Computed values

| Compound | Symmetry | Case | Functional | Remark | Result |
|---|---|---|---|---|---|
| LaPd$_2$Ga$_3$ | P6/mmm, #191 | crystal structure from r2SCAN | LAK + Boltzmann transport with a constant mean free path | the same calculation in r2SCAN missed its lab check | ordinary low-field Hall coefficient R$_H$ for B ∥ a at 295 K (negative for electrons) 0.962 ×10⁻¹⁰ m³/C; ordinary Hall coefficient R$_0$ in the low-field limit (T = 295 K, H ∥ c, negative for electrons) 1.61 ×10⁻¹⁰ m³/C; direction-averaged ordinary low-field Hall coefficient R$_H$ at 295 K (negative for electrons) 1.18 ×10⁻¹⁰ m³/C |
| gaseous CH2F | - | name: fluoromethyl radical | ωB97M-V without VV10//ωB97X-D3(BJ) | - | electric dipole moment 1.30 D |
| amorphous In-Ga-Zn-O (In:Ga:Zn = 2:1:3) | - | In atom (bonded to 6 O at 2.09 to 2.36 Å), pristine, quenched model 1 | r²SCAN with semicore states | such values missed their lab check, which had only other elements; a learned potential made the glass; the sign means little, as η is near 1 | quadrupole coupling constant C_Q of ¹¹⁵In -185 MHz |
| monoclinic HfO$_2$ | - | lanthanum incorporated on the hafnium sublattice adjacent to hydrogen in an interstitial position, net spin moment: 1 μB for charge +1, 0 μB for charge 0, metastable defect configuration for charge 0 | DD-r²SCAN | such values missed their lab check | photon energy of vertical emission on electron capture at charge +1, if radiative 3.94 eV |